First-principles data

SiO2(101) (α-cristobalite, 4.9 single silanols/nm²), band of the Si-O stretch of O bonded to Hf and Si (mixed with the Hf-O stretch of O bonded to Hf and Si; one mode per cell) at the reacting site after the step O-HfCl3* + O → O-HfOCl2* + Cl (earlier: HfCl4 binds at O-H and loses Cl as HCl), 1.6 nm² cell by rev-vdW-DF2 (remark: the product may have lower forms) => mean bond length ⟨r⟩ of the stretching bonds 1.634 Å